DFT results

With r2SCAN, we obtain for the (170) surface of Nb6Si5 (No. 72) a work function of 4.23 eV.